Calculated properties

crystal	case	method	remark	greatest height of the film's O beyond its outermost cations [Å]
(111)-oriented polar orthorhombic HfO2 (space group Pca2_1) between short-circuited (0001)-oriented ruthenium electrodes	6 cation planes thick, hcp Ru strained to fit the film, abrupt single-domain model, polarization counted from cubic fluorite, with 1/2 O removed and 1/2 N added for each outermost cation at its top interface, polarized toward the top interface, at the interface that the polarization points toward	r2SCAN+rVV10	not checked against measurements	0.47